Simulation summary

formula  space group  case  functional  remark  E_surf [J/m^2]
VW₂GeSi₅  I4mm  (110) surface plane, 6.8 Å slab  HSE06  doubtful: it includes the strain energy of another functional's geometry  2.4
Mg2HgZn2Se5  R3m  (11-20) surface, 8.3 Å film  r2SCAN+SOC  doubtful: it includes the strain energy of another functional's geometry  0.4
Fe₅Pt₃PdNi  P4mm  (110) surface plane, 7.5 Å slab  HSE06  doubtful: it includes the strain energy of another functional's geometry  1.9
V5RhPt4  P4/mmm  (101) surface, 10.6 Å film  r2SCAN+SOC  doubtful: it includes the strain energy of another functional's geometry  2.7